Simulation summary

| crystal | symmetry | theory | largest atom-resolved magnetic moment [Bohr magnetons] | net magnetization [T] | abs(P(E_F)) [%] | min(E_non-FM) − E_FM [meV per magnetic atom] |
|---|---|---|---|---|---|---|
| monoclinic Ta2VRu3 | C2/m, #12 | GGA-PBE | 0.79 | 0.00 | 0.0 | -13.9 |
| tetragonal VCr2Ge | P42/mmc, #131 | r²SCAN | 1.81 | 0.00 | 0.0 | -47 |